According to r2SCAN, NaCrF3 [C2/c] has a formation energy of -2.8 eV per atom. According to r2SCAN+U, FeV2O6 [C2/c] has a density of 3.43 g/cm³. According to r2SCAN+rVV10, LaTh2PS4 [No. 33] has an energy above competing phases of 31 meV/atom. According to PBEsol, CaEu2H6 [No. 174] has an energy to lift an f electron into the empty bands, in the Hubbard-I limit of 1.1 eV.